First-principles data

According to PBEsol+D3, In on the Ga site in BaAu2GaGe (space group I-4m2, #119) (20% In) has a density of states N(E) averaged over approximately EF ± 0.4 eV of 0.484 states/eV per atom.

According to GGA-PBEsol, Nb on the Mo site in Sr2MoAlO6 (space group Fm-3m, #225) (1 in 4) has a density of states N(E) averaged over approximately EF ± 0.4 eV of 0.314 states/eV per atom, a spin polarization near EF of 50.26 %, a net spin magnetization integrated over the cell of 2.761 Bohr magnetons and a highest spin moment of any atom of 0.518 Bohr magnetons.

At the MGGAC level, NdGa6 (space group P4/nbm, #125) shows a density of states N(E) averaged over approximately EF ± 0.4 eV of 0.581 states/eV per atom, a spin polarization near EF of 59.05 % and a highest spin moment of any atom of 3.155 Bohr magnetons.

At the HSE level, Pt6Pd4Si5 (space group C2, #5) shows a density of states N(E) averaged over approximately EF ± 0.4 eV of 0.256 states/eV per atom.

At the GGA-PBEsol level, neutral Ti on the Au site in Ti3AuN2 (space group P6_3/mmc, #194) (48-atom cell) shows a density of states N(E) averaged over approximately EF ± 0.4 eV of 0.594 states/eV per atom.

At the GGA-PBEsol level, Zr on the Hf site in Hf4InSn (space group P4/mcc, #124) (1 in 16) shows a density of states N(E) averaged over approximately EF ± 0.4 eV of 0.758 states/eV per atom.

According to vdW-DF-cx, La2IrAu3Ga4 (space group P-4m2, #115) has a density of states N(E) averaged over approximately EF ± 0.4 eV of 0.561 states/eV per atom.

At the HSE level, Te on the P site in Ta4CoP (space group I422, #97) (1 in 4) shows a density of states N(E) averaged over approximately EF ± 0.4 eV of 0.362 states/eV per atom.

At the HSE level, Co7Pd2Ni5 (space group P3m1) (remark: doubtful: the run may have ended in a false, metastable or unconverged electronic or spin state) shows a density of states N(E) averaged over approximately EF ± 0.4 eV of 0.339 states/eV per atom, a spin polarization near EF of -33.79 % and a highest spin moment of any atom of 2.091 Bohr magnetons.

According to DFT-LDA, Co2AgAl4 (space group R3m) has a density of states N(E) averaged over approximately EF ± 0.4 eV of 0.722 states/eV per atom, a spin polarization near EF of -18.63 % and a highest spin moment of any atom of 0.574 Bohr magnetons.

According to HSEsol, a neutral Sr interstitial in Sr5Ag3 (space group Fmmm, #69) (32-atom cell) has a density of states N(E) averaged over approximately EF ± 0.4 eV of 0.615 states/eV per atom.

At the GGA-PBEsol level, Cr9CoIr2 (space group Immm, #71) shows a density of states N(E) averaged over approximately EF ± 0.4 eV of 1.169 states/eV per atom, a spin polarization near EF of -0.99 %, a highest spin moment of any atom of 1.164 Bohr magnetons and a mixing energy relative to Cr3Ir and Cr3Co in the Immm structure of 1.076 meV per atom.